{"formula": "Pt3Ag2Au", "sg": "P-3m1, No. 164", "xc": "DFT-r2SCAN", "atomic volume [Å3/atom]": 16.1}
{"formula": "Ba2CaPd4Sn3", "sg": "P-4m2, No. 115", "xc": "DFT-r2SCAN", "atomic volume [Å3/atom]": 25.2}